| formula | case | method | remark | minimum energy thermochemically required for the reaction at 0 K [eV] |
|---|---|---|---|---|
| gas-phase dissociative ionization e⁻ + ZrF4(NCMe) → ZrF3(NCMe)⁺ + F + 2 e⁻ | NCMe: acetonitrile | CCSD(T)//ωB97X-D3(BJ) | not checked against measurements | 12.39 |